Computed values

Compound, Space group, System, Functional, Remark, Surface energy γ [J/m2]
CuNi3, Pm-3m, "(111) face, 8.1 Å thick", MEAM (force field), -, 1.45
AuCu, P-6m2, "(11-20) surface, 7.1 Å film", GGA-PBE, -, 0.98
ZnHfO3, R3c, "(11-20) face, 7.9 Å thick", GGA-PBEsol, -, 1.37
chromium monosilicide (CrSi), P213, "(001) face, 9.2 Å thick", GGA-PBE, doubtful, 2.14
trigonal tellurium, P3121, "(0001) face, 6.0 Å thick", r²SCAN, doubtful: it includes the strain energy of another functional's geometry, 0.14
Pd2GaSb, Pmn21, "(100) surface, 5.6 Å film", revPBE, doubtful: it includes the strain energy of another functional's geometry, 0.87
Ni3Ti-type HfPd3, -, "(0001) face, 16.3 Å thick", PET-OMAD-S (machine-learned potential), -, 1.68
FeB-type hafnium monosilicide, -, "(001) face, 7.9 Å thick", PET-OMAD-S (machine-learned potential), -, 2.33